DFT results

With PET-MAD-S 1.6 (machine-learned potential), we obtain for the Pd-Au-Al compound PdAuAl2 (space group No. 225) a compression modulus of 143 GPa.